DFT results

At the DFT-PBEsol level, Zn6Cu2Mn [C2/m, No. 12] (remark: not the ground state) shows a compression modulus of 115 GPa.
At the DFT (r2SCAN) level, a neutral vacant Zn site (VZn) in ZnLiRbSe2 [I-4m2, No. 119] (25-atom supercell) shows a mean outward NN displacement Δr around the defect of 0.239 Å and a max. displacement of host atoms of 0.239 Å.